DFT results

At the HSE06 on r2SCAN geometries level, a Ga atom (neighbours O at 1.79, 1.83, 1.85 and 1.89 Å; nearest metal Ga at 2.90 Å; 4.58 Å from the defect) at an O vacancy holding one H (charge 0; as H on metal; the missing O was bonded to 1 Ga and 2 Zn; nearest metals Zn at 1.8 Å, Ga at 1.9 Å, Zn at 2.0 Å, Zn at 2.7 Å and Zn at 3.3 Å) in amorphous InGaZnO4 (remark: not checked against measurements; a learned potential made the glass; it may ionize in a larger cell; this method's Ga and In couplings were 30 to 70% too small in two measured radicals; the isotropic part lacks core polarization; this form is never the stable one in HSE06) shows a ⁶⁹Ga isotropic hyperfine coupling constant of 125 MHz, a smallest-magnitude principal value of the ⁶⁹Ga hyperfine tensor of 121 MHz, a ⁶⁹Ga hyperfine coupling Ayy (intermediate-magnitude principal value) of 121 MHz and a largest-magnitude principal value of the ⁶⁹Ga hyperfine tensor of 132 MHz.

According to LAK on r2SCAN geometries, a Ga atom (neighbours O at 1.85, 1.85, 1.86 and 1.87 Å; nearest metal Ga at 3.06 Å; 4.67 Å from the defect) at an O vacancy with one H 2.3 Å away (charge 0; as H on metal; the missing O was bonded to 3 Ga; the metals nearest to the vacant site are Ga at 1.8 Å, Ga at 2.0 Å, Ga at 2.2 Å, Ga at 3.1 Å and Zn at 3.4 Å) in amorphous Ga-Zn-O with Ga:Zn = 5:1 (remark: not checked against measurements; a learned potential made the glass; the isotropic part lacks core polarization; this form is never the stable one in HSE06) has a ⁶⁹Ga isotropic hyperfine coupling constant of 52.4 MHz, a smallest-magnitude principal value of the ⁶⁹Ga hyperfine tensor of 49.8 MHz, a ⁶⁹Ga hyperfine coupling Ayy (intermediate-magnitude principal value) of 50.3 MHz and a largest-magnitude principal value of the ⁶⁹Ga hyperfine tensor of 57.3 MHz.